DFT results

formula; space group; case; method; result
CaNa₂Se₂; No. 164; fixed CaAg₂Se₂ cell; HSE06; "calculated direct gap Eg,dir 3.787 eV; hole effective mass (harmonic mean over directions) 1.107 m_0"
C₉H₅N; No. 2; pressurized to 0.5 GPa; GW (G₀W₀@r2SCAN); calculated direct gap Eg,dir 5.209 eV
CdZnPbO₄; No. 10; fixed CdZnSnO₄ cell; HSE06; "calculated direct gap Eg,dir 1.600 eV; median optical excitation energy 8.413 eV"
Sc₂OS₂; No. 129; +3.6% (001) biaxial strain; HSEsol; calculated direct gap Eg,dir 0.991 eV
lutetium orthotantalate; No. 36; uniaxially strained by +3% along [001], zero transverse strain; PBEsol; calculated direct gap Eg,dir 3.761 eV
C6H5BrN2; P-1; -; HISS; calculated direct gap Eg,dir 3.476 eV
ordered PbSe₀.₈Te₀.₂; No. 187; -; GW (G₀W₀@r2SCAN); calculated direct gap Eg,dir 1.215 eV
SrPb₂SnTe₄; No. 123; shear strain of +0.75% between the [110] and [001] directions; HSE06; "calculated direct gap Eg,dir 1.225 eV; hole effective mass (harmonic mean over directions) 0.177 m_0"